DFT results

GGA-PBE run on AlN (Fm-3m), (110) surface, 4.3 Å film finished: work function = 4.30 eV [measured: AlN (P63mc): work function = 4.7 eV]
HSE06@PBE run on Na5LiC6 (Imm2), (010) surface, 6.1 Å film finished: theoretical band gap = 4.59 eV
GGA-PBE run on ordered Na1.5Li1.5Sb(11-20) slab (No. 156), 10.1 Å thin film finished: surface energy = 0.30 J/m2
r²SCAN run on ordered ZrSe1.5S0.5 (No. 4) finished: mean distance from S to its 3 nearest neighbours = 2.715 Å, mean distance from Se to its 3 nearest neighbours = 2.708 Å